Calculated properties

crystal & system & functional & remark & internuclear distance of the oxygen-molybdenum bond [Å] & adsorbate–substrate bond distance d(O–Zn) [Å] & vertical position with respect to the top non-H surface atom prior to adsorption [Å] \\
\hline
clean (10$\bar{1}$0) surface of wurtzite ZnO & O atom (bonded to Mo, and to Zn of the surface) of intact adsorbed MoO2Cl2, adsorbed at a surface density of 0.75 × 10¹⁴ per cm² & r2SCAN+rVV10 & partly dissociated, with a bond stretched by over 18%; at best metastable, as a reacted form is lower & 1.74 & 1.98 & 1.6 \\